Simulation summary

When N2O* → NO* + N* on Ru(0001) precovered with 1.3 dmbd nm⁻² (1.59 nm² cell, dmbd: 2,3-dimethylbutadiene) is calculated with optB88-vdW//rev-vdW-DF2 (remark: the same calculation in rev-vdW-DF2 missed its lab check on clean surfaces' barriers; the clean surface's value is doubtful; the clean surface's cell may differ in width; the top lies below the separated reactants or products), the transition-state energy relative to that on the clean surface, both referenced to the gas phase is -0.19 eV.
We ran PBEsol on HSE06 geometries on a pair made of an oxygen-site vacancy and calcium replacing zirconium in monoclinic zirconia (charge +1, spin 1/2, on the O site with 3 Zr at a mean 2.09 Å, about C1 symmetry, nucleus: O with 2 Zr at 2.15 to 2.25 Å and 1 Ca at 2.27 Å, with the most spin) (remark: this charge is never the stable one) and found that its ¹⁷O Fermi contact term is -22.5 MHz, its anisotropic ¹⁷O hyperfine coupling constant b (A∥ = a + 2b) is -86.3 MHz, its CQ(¹⁷O) is -9.61 MHz and its ∫(ρ↑ − ρ↓) dV over the atom's Voronoi cell is 0.591 electrons.
We ran r²SCAN+rVV10 on a loss peak (mostly the O-H stretch of OH bonded to Ga and In; the lower in wavenumber of 2 such) in the infrared difference spectrum (after less before, reacting groups only, field normal to the surface, 20 cm-1 line width) of the step O-H* + O-AlCl2* → (O)2AlCl* + HCl (earlier: AlCl3 monomer binds at O-H and loses Cl as HCl) on amorphous InGaZnO4 with 6.9 OH per nm² (1.2 nm² cell) (remark: such values missed their lab check in r2SCAN+rVV10; one small patch, and a learned potential made the glass; other bonds also changed, which the equation doesn't show; the product may have lower forms) and found that its harmonic frequency is 3751 cm-1.
When Ti at the coincidence interface of Ir(111) with Ti(0001) (most stable site, one solute atom per 1.02 nm², matched at 16:13 surface cells, rotated by 13.9°, Ti strained by 2.7% and 2.7%) is calculated with DFT (r2SCAN) (remark: an idealized interface, with no sites tried inside the Ti; the interface's composition is only metastable), the r_min(Ti–Ir) measured from the solute is 2.69 Å, the net Bader charge of the Ti solute is 1.61 e, the m_Hirshfeld of the Ti solute is 0.00 Bohr magnetons and the titanium solute atomic volume from Voronoi analysis is 14.3 Å³.
We ran LDA on r²SCAN+rVV10 geometries on a slab model of the monoclinic Hf0.5Zr0.5O2 (-111) surface (P21/c, free-standing, 6 cation layers) (Hf and Zr in alternate planes, bare, doped with 2 Sm for Hf and 1 O vacancy per 44 Å² cell, dopants in the second cation layer) (remark: not checked against measurements; includes a move of the O vacancy to the surface) and found that its solution energy of Sm taking up bixbyite Sm2O3 and giving off monoclinic HfO2 is 0.065 eV per Sm and its change in E_vac(dopant side) − E_vac(far side) due to doping is -0.24 eV.
We ran r²SCAN with half a core hole on an O atom (neighbours In at 2.12 Å (which has 5 O), In at 2.18 Å (6 O), In at 2.22 Å (5 O), In at 2.23 Å (6 O); 2.38 Å from the defect) at an O vacancy (charge +2; the missing O was bonded to 3 In and 1 Zn; nearest metals Zn at 1.9 Å, In at 2.1 Å, In at 2.4 Å, In at 2.9 Å and In at 3.3 Å) in non-crystalline In-Zn oxide of metal composition In:Zn = 2:1 (remark: such values missed their lab check; a learned potential made the glass; includes a lasting rearrangement of the glass) and found that its chemical shift of the O K absorption edge onset vs. the same atom with the defect absent is 0.43 eV and its O K-edge absorption centroid shift relative to the same atom without the defect is -0.19 eV.
We ran LAK ΔSCF on r²SCAN geometries on a Ga atom (neighbours O at 1.89, 1.90, 1.97 and 2.01 Å; H at 1.62 Å; nearest metal Ga at 2.97 Å; 1.62 Å from the defect) at an O vacancy holding two H (charge 0; as two H on metals; the missing O was bonded to 3 Ga; nearest metals Ga at 1.7 Å, Ga at 1.9 Å, Ga at 2.0 Å, Ga at 3.2 Å and Zn at 3.2 Å) in non-crystalline Ga-Zn oxide of metal composition Ga:Zn = 5:1 (remark: not checked against measurements; a learned potential made the glass; includes a lasting rearrangement of the glass) and found that its Ga 2p BE shift vs. mean Ga BE of the defect-free film is -0.34 eV.
When the reaction of Si(OH)F2-NHSiH3 (cluster model of silicon nitride) with HO2⁻ in water that cleaves the Si-N bond of the cluster while leaving the O-O bond of HO2⁻ intact (3 further explicit waters, etchant at 1 mol/L, associative path) is calculated with DLPNO-CCSD(T)/CBS//B3LYP-D4 plus ωB97M-V/SMD solvation (remark: this method missed its lab check), the free energy of the product complex with respect to the isolated reactants at 25 °C is -54.7 kJ mol⁻¹.
We ran ωB97M-V//r²SCAN+rVV10 on OH on beta-Si3N4 (10-10) having 4.5 NH2/nm² plus 4.5 NH/nm² (coverage 0.76 per nm², reacted: OH2 (with H from the surface, unbound)) (remark: not checked against measurements; other products may be lower) and found that its adsorption energy of the reacted state relative to the gas-phase molecule (negative if exothermic) is -1.17 eV.
When the etch step (*Si)SiI3 + HI(g) → *SiH + SiI4(g) (HI breaking the last Si-Si back bond; once the site has reacted with 2 HI) on H/Si(111) at a coverage of one H on every top-layer Si atom (1.15 nm² cell) is calculated with HSE06-D3(BJ)//r²SCAN+rVV10 with a ωB97M-V cluster correction (remark: not checked against measurements; a better way to the gas may need less; may include the relief of strain in an etched pit; other bonds change too; the product probably lies well above its usual form), the E_des of the gaseous product is 0.75 eV.
We ran DFT (r2SCAN) on indium arsenide (F-43m) (in tension along [210], other stresses relaxed) and found that its min. phonon freq. (20% tensile strain, small-supercell q-points, excl. Γ acoustic modes, imaginary if < 0) is 1.13 THz.
When AlH(CH3)2 on Al-precovered (17.1 nm⁻²), Al-terminated Al3Ti(110) (1.4 nm² cell) is calculated with r²SCAN+rVV10//rev-vdW-DF2 (remark: the same calculation in rev-vdW-DF2 missed its lab check on clean surfaces; an adsorbed state may be short-lived), the change in adsorbate binding energy from the clean surface (positive = weakened, negative = strengthened) is 0.39 eV.
When an ordered alloy with Sc substituting for 1 of 4 Ga atoms in gallium nitride (P6_3mc) (wurtzite structure, neutral Ga3ScN4 cell of symmetry P3m1, Sc fills whole (0001) planes, in shear on (10-10) along [-12-10], other stresses relaxed) is calculated with DFT (r2SCAN) (remark: a metastable form, as the cell has a lower one with no load), the Cauchy shear stress at 21% shear strain is 13.6 GPa, the Cauchy shear stress at 23.1% shear strain is 13.7 GPa, the Cauchy shear stress at 24.5% shear strain is 13.7 GPa, the Cauchy shear stress at 26.2% shear strain is 13.4 GPa and the Cauchy shear stress at 28% shear strain is 13.0 GPa.
We ran ωB97M-V/SMD//B3LYP-D4 with 12 explicit outer waters on the aqueous [Zn(C2H3O2)3(H2O)3]⁻ ion (octahedral, singlet, ligand bound by 3 carboxyl O; ligand, in any protonation state: acetate) and found that its total IAO charge on the outer water molecules is -0.34 e.
When aluminum substituted on an Si site at the coincidence interface of Pnma NiSi(010) with Ta-terminated TaN(0001) in the WC structure (most stable site, one solute atom per 1.42 nm², matched at 5:19 surface cells, rotated by 7.4°, TaN strained by 3.5% and -3%) is calculated with DFT (r2SCAN) (remark: an idealized interface, with no sites tried inside the TaN), the r_min(Al–Ni) measured from the solute is 2.36 Å, the r_min(Al–Si) measured from the solute is 2.62 Å, the r_min(Al–Ta) measured from the solute is 2.65 Å, the net Bader charge of the Al solute is 1.68 e and the aluminum solute atomic volume from Voronoi analysis is 13.9 Å³.
When iron replacing niobium in ferroelectric lithium niobate (R3c) is calculated with r²SCAN with HSE06 band edges (remark: a further charge may be stable; this method missed its lab check), the maximum stable charge state is 6 e and the lowest stable charge state is -3 e.
When lead replacing gallium in ordered Ga0.125Al0.875N (Cm) (an ordered alloy) is calculated with r²SCAN with HSE06 band edges (remark: spin-orbit coupling matters here, and is left out; the host's gap may be too narrow; this method missed its lab check), the (+1/0) defect level above the top of the valence band is 3.42 eV, the (+1/0) defect level below the bottom of the conduction band is 1.81 eV, the (0/−1) defect level above the top of the valence band is 3.74 eV and the (0/−1) defect level below the bottom of the conduction band is 1.49 eV.
When an O atom (bonded to 4 Zn; 3.11 Å from the defect) at an O vacancy holding two H (charge +2; as one H on metal and a hydroxyl; the missing O was bonded to 4 Zn; nearest metals Zn at 1.9 Å, Zn at 2.0 Å, Zn at 2.4 Å, Zn at 2.7 Å and Zn at 3.5 Å) in non-crystalline Ga-Zn oxide of metal composition Ga:Zn = 1:5 is calculated with DFT (r2SCAN) (remark: such values missed their lab check; a learned potential made the glass; the sign means little, as η is near 1), the ¹⁷O NMR quadrupolar coupling parameter C_Q is 1.38 MHz and the ηQ is 0.99.
We ran a mean-field microkinetic model on r²SCAN+rVV10//rev-vdW-DF2 (worse than guessing on published processes) on thermal ALD of Cu on Cu(111) from Cu(P(CH3)3)Cp, then HCOOH (doses: 10 Pa for 2 s then 100 Pa for 10 s, with 5 s purges) (remark: this model missed its lab check; the precursor already loosens a ligand as it lands; the model has no sink for the precursor's carbon, so any that stays limits growth; self-limited growth) and found that its net Cu atom uptake per ALD cycle at 100 °C is 0.77 atoms/nm², its net Cu atom uptake per ALD cycle at 200 °C is 3.3 atoms/nm², its net Cu atom uptake per ALD cycle at 300 °C is 3.3 atoms/nm² and its net Cu atom uptake per ALD cycle at 400 °C is 4.8 atoms/nm².
When the aqueous equilibrium [Sn(H3SiO4)(H2O)4]⁺ + H3SiO4⁻ ⇌ [Sn(H3SiO4)2(H2O)2] + 2 H2O (ligand, in any protonation state: silicate) is calculated with ωB97M-V/SMD//B3LYP-D4 with no outer waters (remark: this method missed its lab check; the method's mean absolute error on like measurements is 9.3 log units), the log10 of the stability constant at 25 °C is 15.6 and the ΔG° of reaction at 25 °C is -89.1 kJ mol⁻¹.
We ran rev-vdW-DF2 on an ordered monolayer of the alkyne C10H18 (R-C≡CH → RCC* + ½ H2, R = octyl) on pristine Rh(111) (4.6 molecules per nm², 2 per cell) and found that its gauche defect count of the molecular tails is 0 per cell, its ⟨N_bonds⟩ (molecule–surface) is 5.5 per molecule and its average C–Rh bond length (molecule–surface) is 2.12 Å.
When atomic Cl adsorbed on Si-terminated Mo3Si(110) precovered with 17.7 Mo per nm² (1.35 nm² cell) is calculated with rev-vdW-DF2 (remark: this method missed its lab check on clean surfaces), the adsorption energy, with more negative values meaning stronger binding is -5.17 eV and the change in adsorbate binding energy from the clean surface (positive = weakened, negative = strengthened) is -1.82 eV.
We ran DFT (PBEsol) on the band of the rock of CH3 bonded to Si (the highest in wavenumber of 3 such; 3 modes per cell) at the reacting site before the step O-SiMe3* + InMe3 → O-InMe2* + SiMe4 (earlier: SiMe3(NMe2) binds at O-H and loses NMe2 as HNMe2) on (101)-oriented alpha-cristobalite SiO2 with 4.9 Q3 Si-OH surface sites per nm² (1.6 nm² cell) (remark: such values missed their lab check in r2SCAN+rVV10) and found that its intensity-weighted band center in the harmonic approximation is 831 cm-1.
We ran r²SCAN+rVV10 on the reaction SiH3(NiPr2) → SiH3* + NiPr2* (dissociative adsorption) on bare (10-10) surface of wurtzite ZnO (1.34 nm² cell) (remark: not checked against measurements) and found that its adsorption energy before reaction (negative if bound) is -1.22 eV.
When one Re atom on free-standing monolayer 1H-WSe2 with a vacancy of one W and three of its Se neighbours (cut from the upper face) (where it lands from above, in a periodic sheet of 77 atoms) is calculated with r²SCAN+rVV10, the highest occupied level relative to vacuum on the atom side is -5.23 eV and the LUMO energy relative to the vacuum level on the atom's side is -4.68 eV.
When H2O2 cleavage of the Al-N bond in Al(NH2)2(NH3)-NHAl(NH2)2(NH3), a cluster model of AlN, in aqueous solution, with the O-O bond of H2O2 left intact (3 further explicit waters, etchant at 1 mol/L, an alternative to the lowest path found, a path on which the metal first binds the new group) is calculated with PBE0-D3(BJ)/SMD//B3LYP-D4 (remark: this method missed its lab check; the metal has fewer neighbors than in many solids, so may react far more easily than its film; the metal may hold too few waters; ωB97M-V's barriers on metals are below measured ones; forms with a further bridge, which can be much lower, were left out), the maximum Gibbs energy rise from the reactants or any minimum to a later transition state at 25 °C is 55.2 kJ mol⁻¹.
We ran hybrid DFT (HSE06) on antimony replacing zinc in zinc-blende ZnTe (in its lowest form at each charge) (remark: not checked against measurements) and found that its CTL (+2/+1) referenced to the valence band edge, cell volume changed hydrostatically by -1.5% is 0.098 eV, its CTL (+2/+1) referenced to the valence band edge, cell volume changed hydrostatically by +1.5% is 0.120 eV, its thermodynamic transition level +2/+1 above the valence band edge for -2% biaxial strain on (001), in the most stable defect orientation is 0.034 eV, its thermodynamic transition level +2/+1 above the valence band edge for +2% biaxial strain on (001), in the most stable defect orientation is 0.024 eV, its ε(+2/+1) − E_VBM for the lowest-energy orientation under [110] uniaxial stress at -1% strain is 0.055 eV and its ε(+2/+1) − E_VBM for the lowest-energy orientation under [110] uniaxial stress at +1% strain is 0.084 eV.
We ran HSE06 on r²SCAN geometries on an O atom (bonded to 1 In and 2 Ga at 1.94 to 2.19 Å) in non-crystalline In-Ga oxide of metal composition In:Ga = 1:2 (defect-free, quenched sample 3) (remark: such values missed their lab check; a learned potential made the glass) and found that its ¹⁷O NMR quadrupolar coupling parameter C_Q is 3.10 MHz.
When a surface Ge atom (bonded to 2 Ge, and to O of the adsorbate; 0.1 Å above the adsorbate-free surface's top heavy atom) beside reacted H2O2 (split into OH (on Ge and Si) and OH (on Si)) on bare Si0.5Ge0.5(100), with buckled dimers (p(2×2)) (coverage 0.82 per nm²) is calculated with r²SCAN+rVV10 (remark: one random arrangement of the alloy; other products may be lower), the length of the shortest germanium–germanium bond is 2.53 Å, the largest bond length d(Ge–Ge) is 2.54 Å and the surface–adsorbate Ge–O bond length is 2.14 Å.
When interstitial Ni at the core of the pure-edge Lomer dislocation with Ga core atoms in gallium arsenide (F-43m) (Burgers vector 1/2⟨110⟩, line along ⟨110⟩, glide plane (001), core structure: 5/7 ring, one defect per 16.0 Å of line) is calculated with HSE06 on r²SCAN geometries (remark: the same calculation in r2SCAN missed its lab check in Si; may be much too strong, as the cell's other dislocations add to the shear; the crystal between the cell's cores is strongly sheared), the binding energy to the dislocation in charge state 0 (positive = attractive) is 0.57 eV.
When Au on Si's site in 3C-SiC (F-43m) (3C polytype, charge +2, spin 1/2, about C3v symmetry, nucleus: Si with 4 C at 1.87 to 1.88 Å, 1.88 Å from the atom with the most spin, mean of 3 alike) is calculated with hybrid DFT (HSE06), the ∫(ρ↑ − ρ↓) dV over the atom's Voronoi cell is 0.006 electrons, the site-projected net spin of s character (PAW sphere) is -0.002 electrons, the integrated p spin density inside the atomic PAW sphere is -0.005 electrons and the atomic d spin population ρd (PAW sphere) is 0.008 electrons.
When the reaction Zn(CH3)2(g) → ZnCH3* + CH3* (dissociative adsorption; ZnCH3 goes to the P atom and CH3 to the In atom) at two bonded surface atoms (bare In and bare P) on adsorbate-free InP(111)A in its (2×2) phase (1.80 nm² cell) is calculated with r²SCAN+rVV10, the Zn–P distance for the bond formed in the reaction, in the product is 2.40 Å and the C–In distance for the bond formed in the reaction, in the product is 2.18 Å.